Computed values

WC gives the (010) surface of Ag2SiTe3 (space group Cmc21) (7.6 Å film) (remark: doubtful: it includes the strain energy of another functional's geometry) a surface energy γ of 0.18 J m-2.